Computed values

At the r2SCAN level, Ca3SeF3 in R-3 shows a shear modulus μ of 34.2 GPa, a Young's modulus of elasticity of 85.6 GPa, a Poisson's ratio of 0.25, a D_calc of 3.17 g/cm³, an inverse volume compressibility of 57.4 GPa and a universal elastic anisotropy index of 0.10.